Computed values

Q: What does scattering in proportion to the density of states in r2SCAN with spin-orbit coupling give for rhombohedral PbSb2Te4 [R-3m, #166] (temperature: 900, doping: 20)?
A: The thermoelectric power for 10²⁰ electrons/cm³ at 900 K assuming a relaxation time inversely proportional to the density of states is -55 μV K⁻¹ and the thermopower at p = 10²⁰ cm⁻³ and T = 900 K with a scattering rate proportional to the density of states is 65 μV K⁻¹.